Computed values

Cu1 Ga2 Pt1 Sr1 (space group P4/nmm), +1% biaxial strain in the (001) plane | r²SCAN | volume 19.4 Å³ per atom
Mo3 S8 Zr1 (space group Imm2), +1% biaxial strain in the (010) plane | r2SCAN+D3(BJ) | E_strain 2.785 meV atom⁻¹ | avg. in-plane stress (+ = tension) 2.461 GPa